Computed values

Within r2SCAN, NbW4 (space group C2/m) is found to have a shear modulus μ of 134 GPa and a Young's modulus of elasticity of 348 GPa.